Simulation summary

[DFT (r2SCAN)] Cs₂AgAs [Cmcm], (001)-plane biaxial strain: +3%: longest distance from Ag to its first shell of neighbours = 2.550 Å, strain normal to the (001) plane = -2.577 %